DFT results

PET-OMat-S (machine-learned potential) gives Pt2HfSi in P2_1/m, No. 11 (remark: doubtful: it relaxed to a cell whose proportions differ from the given one's by over 8%) a softest optical mode frequency at q = 0 (negative if unstable) of 56.24 cm^-1.
PET-MAD-S 1.6 (machine-learned potential) gives SnGeSi6 in R3m a softest optical mode frequency at q = 0 (negative if unstable) of 99.81 cm^-1.